1. orthorhombic scandium cobalt hydride ScCoH<sub>2</sub> (space group Pmmm): PBEsol volume per atom 9.0 Å³ per atom
2. orthorhombic ordered In<sub>0.5</sub>Ga<sub>0.5</sub>Se (space group I222), +1.2% equibiaxial strain in (001): PBEsol volume per atom 24.7 Å³ per atom